| compound | space group | case | functional | remark | VBM depth below vacuum [eV] |
|---|---|---|---|---|---|
| triclinic P2S3 | P-1 | atomically thin sheet, 1-layer | PBE+D3(BJ) | - | 5.64 |
| rhombohedral GeSb2Se2Te2 | R3m | atomically thin sheet, 1-layer | rev-vdW-DF2 | doubtful | 5.10 |
| monoclinic AgInCl4 | C2/m | atomically thin sheet, 2L | PW91 | - | 6.57 |
| (001) cubic ZrOS surface | - | 5.6 Å slab | DFT (LDA) | - | 5.64 |
| r-BN | R3m | sheet, 4 layers | DFT (LDA) | doubtful | 5.70 |
| (010) orthorhombic Mg5ZnO6 surface | Cmmm | 19.0 Å slab | LAK | - | 4.54 |
| (100) monoclinic MgCd2Zn3O6 surface | C2 | 15.2 Å slab | DFT (r2SCAN) | - | 5.90 |
| InGa2Sb3 | Cm | (010) surface, 13.5 Å film | DFT (r2SCAN) | - | 4.70 |